Calculated properties

Q: What does r²SCAN on r²SCAN+rVV10 geometries give for a C atom (bonded to 3 H and N; one of 2 alike) of intact adsorbed HNMe2 on beta-Si3N4 (10-10) (clean surface) (coverage 0.76 per nm²) (remark: a bond of the surface opens)?
A: The net Bader charge of the carbon atom in the ground state is 0.18 e, the final-state partial charge on C from Bader analysis, including the charge of the core hole is -0.81 e, the core-hole-induced increase in the adsorbate's Bader electron count (overestimates CT) is 0.12 and the difference between the highest and lowest initial-state C 1s shifts of like atoms is 0.22 eV.

Task: estimate the r²SCAN on r²SCAN+rVV10 geometries result for a C atom (bonded to 3 H and C) of intact adsorbed BuSH on fluorinated (-111) facet of m-HfO2 (θ_F = 18.3 nm⁻²) (coverage 0.76 per nm²) (remark: the surface is metastable, as it has a lower form; a bond of the surface opens).
Answer: net Bader charge of the carbon atom in the ground state -0.03 e, final-state partial charge on C from Bader analysis, including the charge of the core hole -1.09 e and core-hole-induced increase in the adsorbate's Bader electron count (overestimates CT) 0.06

Task: estimate the r²SCAN on r²SCAN+rVV10 geometries result for a C atom (in CH2Zn; bonded to 2 H and Zn) of the adsorbed product of the step O-ZnMe* + H → O-Zn(CH2)* + H2 (earlier: ZnMe2 binds at O-H and loses Me as CH4) on α-cristobalite SiO2(101) with 4.9 single silanols per nm² (coverage 0.61 per nm²) (remark: the product may have lower forms; less sure, as electrons probably drifted into a level that the hole pulls down).
Answer: final-state partial charge on C from Bader analysis, including the charge of the core hole -0.89 e, μ_spin(C) with the core hole 0.59 μB and core-hole-induced increase in the adsorbate's Bader electron count (overestimates CT) 0.25